A S atom occupying a Se lattice site in NaCl-type MgSe (1/27 substitution) was studied in MS-B86bl (remark: doubtful: it includes the strain energy of another functional's geometry), where its substitution energy E_sub equals -0.28 eV.
Within MS-PBEl, a Pb atom occupying an Al lattice site (site 4 of 5) in Pt3NiAl5 (P3m1) (1/20 substitution) (remark: doubtful: it includes the strain energy of another functional's geometry) is found to have a substitution energy E_sub of 1.77 eV.
Hf substituting for Ta (site 1 of 4) in Ta8Nb2C5 (P-1) (1 in 16) was studied in MS-PBEl (remark: doubtful: it includes the strain energy of another functional's geometry), where its substitution energy E_sub equals -0.12 eV.
A Ni atom occupying a Pd lattice site in PdAl5 (I4/mcm) (1/8 substitution) was studied in HSE06 hybrid DFT, where its substitution energy E_sub equals 0.67 eV.
A S atom occupying a Br lattice site in PdSe6Br2 (P-1) (1/6 substitution) was studied in rVV10, where its substitution energy E_sub equals 1.00 eV.
Within MACE-MPA-0 (machine-learned potential), a Lu atom occupying an In lattice site in corundum-type In2O3 (1/12 substitution) is found to have a substitution energy E_sub of -5.14 eV.
Within PET-MAD-S 1.6 (machine-learned potential), a Ru atom occupying a Ge lattice site in Ti5Ge3 (P63/mcm) (1/12 substitution) is found to have a substitution energy E_sub of 1.61 eV.
Ti substituting for V in CaV2O6 (C2/m) (1 in 6) was studied in HSE06 hybrid DFT (remark: doubtful: it includes the strain energy of another functional's geometry), where its substitution energy E_sub equals 0.83 eV.
Within DFT (PBEsol), a Pt atom occupying a Co lattice site in L12 VCo3 (1/24 substitution) is found to have a substitution energy E_sub of -0.31 eV.
A Ba atom occupying a Sr lattice site (site 1 of 2) in Sr6S5Se (C2/m) (1/24 substitution) was studied in SevenNet-l3i5 (machine-learned potential), where its substitution energy E_sub equals 0.23 eV.
Within DFT (PBEsol), N substituting for O (site 1 of 3) in MgO (Ibam) (1 in 24) is found to have a substitution energy E_sub of 5.93 eV.
Within HSE06 hybrid DFT, a Ba atom occupying a Sr lattice site in Sr2ScBiO6 (P21/c) (1/8 substitution) is found to have a substitution energy E_sub of 0.25 eV.
Sn substituting for S (site 1 of 3) in Cu2HgSiS4 (Pmn21) (1 in 16) was studied in r2SCAN meta-GGA, where its substitution energy E_sub equals 2.48 eV.
A F atom occupying an O lattice site (site 1 of 4) in KLa2TaO6 (C2/m) (1/24 substitution) was studied in r2SCAN meta-GGA, where its substitution energy E_sub equals 0.30 eV.
Within DFT (PBEsol), Te substituting for As (site 1 of 3) in Al5NAs3Sb (Cm) (1 in 18) is found to have a substitution energy E_sub of 0.53 eV.
Sb substituting for Mn in Y2ZnMnO6 (C2/m) (1 in 4) was studied in r2SCAN-L (remark: doubtful: it includes the strain energy of another functional's geometry), where its substitution energy E_sub equals 2.76 eV.
Within PET-MAD-S 1.6 (machine-learned potential), a Ge atom occupying an Al lattice site (site 2 of 5) in La2AgAl7 (P-4m2) (1/28 substitution) is found to have a substitution energy E_sub of 0.15 eV.
A Cl atom occupying an O lattice site (site 3 of 3) in CuInO3 (R3m) (1/21 substitution) was studied in HSE06 hybrid DFT (remark: doubtful: it includes the strain energy of another functional's geometry), where its substitution energy E_sub equals 1.34 eV.
Si substituting for Al in HfCu2Al (P63/mmc) (1 in 8) was studied in r2SCAN meta-GGA, where its substitution energy E_sub equals 0.07 eV.
Within HSE06 hybrid DFT, an As atom occupying a S lattice site (site 2 of 6) in Mo3SnS6Se2 (P3m1) (1/18 substitution) (remark: doubtful: it includes the strain energy of another functional's geometry) is found to have a substitution energy E_sub of 1.76 eV.
An Y atom occupying a Bi lattice site in Bi2Si3O9 (P63/m) (1/4 substitution) was studied in SevenNet-0 (machine-learned potential), where its substitution energy E_sub equals -5.62 eV.
A Zr atom occupying a Nb lattice site (site 1 of 5) in Nb14ZnSn (P4/mmm) (1/28 substitution) was studied in DFT (PBEsol), where its substitution energy E_sub equals 0.57 eV.
A Mo atom occupying a Zr lattice site in ZrSiO4 (I41/amd) (1/6 substitution) was studied in BEEF-vdW (remark: doubtful: it includes the strain energy of another functional's geometry), where its substitution energy E_sub equals 7.33 eV.
Within r2SCAN meta-GGA, a Fe atom occupying a Ru lattice site in NbRu2Cu (P4/mmm) (1/16 substitution) (remark: doubtful: the cells may be in different spin or electronic states, so their differences needn't come from the stated change) is found to have a substitution energy E_sub of -0.06 eV.
Within HSE06 hybrid DFT, a Ti atom occupying an Y lattice site (17-fold site) in YSi3 (I4/mmm) (1/8 substitution) is found to have a substitution energy E_sub of 1.97 eV.
An As atom occupying a N lattice site (site 6 of 7) in In4Ga3N7 (Cm) (1/21 substitution) was studied in r2SCAN+D3(BJ)-ATM, where its substitution energy E_sub equals 1.94 eV.
Within r2SCAN meta-GGA, a Zn atom occupying a Sn lattice site in Ca5Sn2Sb (Fmmm) (1/8 substitution) is found to have a substitution energy E_sub of 1.66 eV.
Within HSE06 hybrid DFT, a Fe atom occupying a Si lattice site in SiO2 (P6322) (1/12 substitution) (remark: doubtful: it includes the strain energy of another functional's geometry) is found to have a substitution energy E_sub of 7.03 eV.
A Sb atom occupying a Bi lattice site in CsBiO2 (C2/c) (1/8 substitution) was studied in MACE-MPA-0 (machine-learned potential), where its substitution energy E_sub equals -0.68 eV.
A B atom occupying a Si lattice site (site 2 of 5) in Sn2Si5 (C2/m) (1/30 substitution) was studied in DFT-LDA (remark: doubtful: it includes the strain energy of another functional's geometry), where its substitution energy E_sub equals 1.16 eV.
Within r2SCAN meta-GGA, a vanadium atom occupying a Pt lattice site in fluorite-type PtSn2 (1/8 substitution) (remark: doubtful) is found to have a substitution energy E_sub of 1.64 eV.
Au substituting for Ni (site 1 of 2) in CaNi4O8 (R-3m) (1 in 8) was studied in DFT-LDA (remark: doubtful: it includes the strain energy of another functional's geometry), where its substitution energy E_sub equals 4.72 eV.